DFT results

Hf2CN (I41/amd, #141) was studied in r²SCAN, where its computed band gap equals 0.00 eV. the hafnium niobium carbide HfNbC2 (R-3m, #166) was studied in G0W0@r²SCAN, where its inelastic lifetime τ of 2 eV electrons in the G0W0 approximation equals 8.0 fs, its inelastic mean free path (IMFP) of 2 eV electrons from G₀W₀ equals 4.6 nm, its inelastic mean free path (IMFP) of 5 eV electrons from G₀W₀ equals 1.5 nm, its G0W0 quasiparticle lifetime of holes 2 eV below the Fermi level equals 13.9 fs and its inelastic scattering length of holes at 2 eV in the G0W0 approximation equals 10.5 nm. Within r²SCAN+rVV10, for the best-conducting or the mean polarisation, the yttrium telluride YTe3 (Cmcm, #63) (wavelength: 633, thickness: 10) (remark: above a zero of ε1 at 2.45 eV that is too damped to count) is found to have a ħω_p of the lowest plasmon (most conductive polarisation or polarisation average) of 16.58 eV. Within r²SCAN, the (11-26) surface plane of intermetallic DyNi3Al9 (R32, #155) (treated as non-magnetic) is found to have a surface energy per unit area of 1.80 J/m^2. Within PBEsol, BaLa5In2 (P4/mmm) is found to have a bulk modulus B of 38 GPa. BeAl2SiS6 (Cmc21) was studied in HSE06+D3, where its heat of formation equals -0.93 eV/atom. Co20Si3B6 (Fm-3m, #225) was studied in r²SCAN, where its bulk modulus B equals 242 GPa. Within r²SCAN+rVV10, Mg3Zr4N7 (C2/m) is found to have a heat of formation of -1.72 eV/atom.